Q: What does DFT-r2SCAN give for monoclinic Li2PbSiSe4 (No. 8)?
A: The m*_DOS (electrons) is 1.1 mₑ, the CB effective density of states at 300 K is 3e+19 cm⁻³, the gap to the next-higher conduction band is 0.51 eV, the effective mass (holes) is 0.67 mₑ, the valence band DOS mass is 0.83 mₑ and the N_v at 300 K is 1.9e+19 cm⁻³.

Task: estimate the DFT-r2SCAN result for tetragonal Ti2CuGa (No. 123).
Answer: bare intraband plasma frequency ħω_p 4.72 eV, lowest bare plasma energy over all polarisations 3.75 eV, lowest plasmon energy ħω_pl 15.90 eV, solar absorptivity of the opaque material 44 %, visible light transmittance of a 10 nm film 27 % and width of the energy range where the principal components of Re ε differ in sign 0.00 eV

Task: estimate the r2SCAN+rVV10 result for orthorhombic Ba3SiBr2 (No. 71).
Answer: NN Ba–Si separation 3.24 Å and NN Ba–Br separation 3.34 Å

Q: What does DFT-r2SCAN give for tetragonal MgFePt2 (No. 123)?
A: The interband imaginary permittivity ε″ at 0.5 eV is 64, the interband imaginary permittivity ε″ at 0.75 eV is 48, the interband imaginary permittivity ε″ at 1 eV is 40, the interband imaginary permittivity ε″ at 1.25 eV is 44, the interband imaginary permittivity ε″ at 1.5 eV is 42 and the interband imaginary permittivity ε″ at 2 eV is 36.

Task: estimate the r2SCAN+rVV10 result for triclinic C14H14Cu2I2N4 (No. 2).
Answer: electron effective mass m* 2.00 mₑ

Q: What does DFT-HSE06 give for monoclinic Ce4Y11S22 (No. 12)?
A: The theoretical E_g is 0.00 eV.

Task: estimate the DFT-r2SCAN result for tetragonal TiPd4Zn2Ga (No. 123).
Answer: E_form -0.59 eV/atom

Q: What does DFT-HSE06 give for Cs2Sm2ZrS6 (C2/m) (remark: 4f levels left out)?
A: The theoretical E_g is 2.81 eV.

Q: What does DFT-r2SCAN give for Hf2PtGa2 (P4/mbm)?
A: The real part of the dielectric constant at a wavelength of 633 nm is 9.1 and the imaginary part of the dielectric function at 633 nm is 19.

Q: What does r2SCAN+rVV10 give for the 121Sb Mössbauer resonance in monoclinic Ba4SbN (No. 15)?
A: The antimony isomer shift referenced to InSb is 1.04 mm/s.

Q: What does r2SCAN shifted to the HSE06 gap give for CaZn2F6 (C2/m)?
A: The n_∞ is 1.44, the high-frequency dielectric constant ε_∞ is 2.08, the index of refraction n for 589 nm light is 1.45, the static electronic birefringence is 0.008, the birefringence at 589 nm is 0.009 and the Abbe value is 93.

Task: estimate the DFT-r2SCAN result for monoclinic K2Mg2O3 (No. 14).
Answer: NN Mg–O separation 1.95 Å and NN K–O separation 2.60 Å

Task: estimate the DFT-r2SCAN result for trigonal Rb3KMg2H8 (No. 164).
Answer: avg. Bader vol. (Rb) 30.9 Å³, avg. Bader vol. (K) 21.2 Å³, avg. Bader vol. (Mg) 7.3 Å³ and avg. Bader vol. (H) 19.5 Å³

Q: What does r2SCAN+rVV10 give for monoclinic Rb3Mn2Se4 (No. 15)?
A: The product of resistivity and electron mean free path along the least favourable axis is 485 ×10⁻¹⁶ Ω m².

Task: estimate the DFT-r2SCAN result for orthorhombic Mg14NiZn (No. 38).
Answer: spectral reflectance R(λ) at 450 nm 87 %, spectral reflectance R(λ) at 550 nm 86 %, spectral reflectance R(λ) at 633 nm 85 % and spectral reflectance R(λ) at 650 nm 85 %

Task: estimate the DFT-r2SCAN result for monoclinic NpO(SO4) (No. 15).
Answer: m*_DOS (electrons) 5.1 mₑ, CB effective density of states at 300 K 2.9e+20 cm⁻³, energy separation to the next conduction band of the same spin 0.20 eV, opposite-spin CB edge relative to the overall CB minimum 0.77 eV, effective mass (holes) 4.4 mₑ and valence band DOS mass 4.7 mₑ

Task: estimate the DFT-r2SCAN result for orthorhombic Ca3AlSb3 (No. 62).
Answer: non-SOC r2SCAN band gap 0.59 eV
Experiment gives it a band gap of 0.65 eV.

Q: What does r2SCAN+rVV10 give for AgMn(IO3)4 (P-1)?
A: The m*_DOS (electrons) is 13 mₑ, the CB effective density of states at 300 K is 1.1e+21 cm⁻³, the energy separation to the next conduction band of the same spin is 0.00 eV, the effective mass (holes) is 49 mₑ, the valence band DOS mass is 13 mₑ and the N_v at 300 K is 1.2e+21 cm⁻³.

Task: estimate the r2SCAN+U result for Cs2Cu3ZrF12 (P21/m).
Answer: NN Cu–F separation 1.89 Å, NN Zr–F separation 2.01 Å and NN Cs–F separation 2.98 Å

Task: estimate the DFT-r2SCAN result for Au4AlSn (C2/m).
Answer: product of resistivity and electron mean free path along the least favourable axis 15.5 ×10⁻¹⁶ Ω m²

Q: What does DFT-r2SCAN give for tetragonal Sr2CaPd4Ga3 (No. 115)?
A: The volume per atom is 21.5 Å^3/atom.

Q: What does r2SCAN+U+rVV10 shifted to the HSE06 gap give for orthorhombic Cs2KTiBr6 (No. 71)?
A: The n_∞ is 1.77, the high-frequency dielectric constant ε_∞ is 3.14, the index of refraction n for 589 nm light is 1.82, the lowest photon energy with direct absorption coefficient α_dir ≥ 1 μm⁻¹ is 2.82 eV, the theoretical onset–gap separation (E_onset − E_gap) is 0.30 eV and the lowest photon energy with direct absorption coefficient α_dir ≥ 10 μm⁻¹ is 4.16 eV.

Q: What does DFT-r2SCAN give for cubic Y4CoIn (No. 216)?
A: The G-modulus is 27.6 GPa, the elastic modulus (E) is 70.7 GPa, the lateral contraction ratio ν is 0.28, the crystal density is 5.62 g/cm^3, the bulk modulus is 53.6 GPa and the A^U is 0.02.

Q: What does DFT-r2SCAN give for YAlGe (P-6m2)?
A: The Ge 4p electron count per atom (filled states) is 3.1 and the normalized first moment of the occupied Ge 4p projected density of states about E_F is -3.85 eV.

Q: What does DFT-r2SCAN give for tetragonal ZrPS (No. 129)?
A: The interband imaginary permittivity ε″ at 3 eV is 14 and the interband imaginary permittivity ε″ at 5 eV is 12.

Q: What does DFT-r2SCAN give for Ti3Ir5 (Cmmm)?
A: The theoretical SOC-corrected band gap is 0.00 eV.

Q: What does DFT-r2SCAN give for rhombohedral TiTa(PO4)3 (No. 161)?
A: The volume per atom is 13.9 Å^3/atom.

Task: estimate the r2SCAN shifted to the HSE06 gap result for AgBiF4 (I41/amd).
Answer: lowest photon energy with direct absorption coefficient α_dir ≥ 1 μm⁻¹ 4.89 eV, theoretical onset–gap separation (E_onset − E_gap) 0.11 eV, lowest photon energy with direct absorption coefficient α_dir ≥ 10 μm⁻¹ 5.32 eV, coefficient of direct absorption for 589 nm light 0.00 per μm and ideal solar cell efficiency for a 0.5 μm thick absorber with direct absorption only 0.0 %

Q: What does DFT-r2SCAN give for tetragonal La6ZnIn (No. 139)?
A: The In 5s electron count per atom (filled states) is 1.2, the normalized first moment of the occupied In 5s projected density of states about E_F is -5.47 eV, the In 5p electron count per atom (filled states) is 2.1 and the normalized first moment of the occupied In 5p projected density of states about E_F is -1.44 eV.

Q: What does DFT-r2SCAN give for tetragonal Sc3MgGa2 (No. 123)?
A: The width of the energy range where the principal components of Re ε differ in sign is 0.00 eV and the mean imaginary dielectric constant ε₂ due to interband transitions at wavelengths of 800 to 2500 nm is 30.

Q: What does DFT-r2SCAN give for orthorhombic Sc2Zn3 (No. 63)?
A: The scandium 3d density of states at the Fermi energy per eV per scandium atom is 1.01 and the zinc 3d density of states at the Fermi energy per eV per zinc atom is 0.013.

Task: estimate the r2SCAN+rVV10 result for monoclinic AuAsTe (No. 8).
Answer: volume per atom 24.4 Å^3/atom